DFT results

hydroxyl-covered monoclinic ZrO<sub>2</sub>(-111) with a bridging OH density of 4.5 × 10¹⁴ cm⁻², C atom (bonded to O and 2 C, and to O of the surface) of intact adsorbed acetone, coverage 0.75 × 10¹⁴ cm⁻² by r2SCAN on r2SCAN+rVV10 geometries (remark: a bond of the surface opens) → ground-state q<sub>Bader</sub>(C) 1.06 e, Q<sub>Bader</sub> of C (final state, incl. core-hole charge) -0.06 e, gain in QTAIM electron population of the adsorbate due to the core hole (exaggerates the charge transfer) 0.60
beta-Si3N4 (P63/m), C on Si's site next to Hf on Si's site, charge 0, atom: C with 3 N at 1.35 to 1.40 Å, part of the defect by r²SCAN → C Bader charge q (ground state) 1.62 e
adsorbate-free Rh (111) facet, C atom (in a molecule with no bond to the surface; bonded to 3 H and C; one of 3 alike) of intact adsorbed GaEt3, coverage 1.01 × 10¹⁴ cm⁻² by r2SCAN on r2SCAN+rVV10 geometries (remark: at best metastable, as a reacted form is lower) → ground-state q<sub>Bader</sub>(C) 0.05 e, CLS_max − CLS_min for C 1s over like atoms (initial state) 0.06 eV
clean NiSi(010) (Pnma setting, b the shortest axis), C atom (bonded to H and 2 C, and to Si of the surface) of intact adsorbed pyrrole, coverage 0.89 × 10¹⁴ cm⁻² by r2SCAN on r2SCAN+rVV10 geometries (remark: the thin slab distorts; the surface is metastable, as it has a lower form) → ground-state q<sub>Bader</sub>(C) -0.54 e, Q<sub>Bader</sub> of C (final state, incl. core-hole charge) -1.19 e, gain in QTAIM electron population of the adsorbate due to the core hole (exaggerates the charge transfer) 0.63